{"formula": "a single Mo adatom on Cu(100) with Ti in a quarter of its top layer", "xc": "RPBE", "remark": "the same calculation in r2SCAN+rVV10 missed its lab check on metal adatoms; the adatom is metastable, as it's lower once it enters or rearranges the surface; the added element's arrangement is assumed", "adsorption energy relative to the free atom (negative = bound) [eV]": -3.392}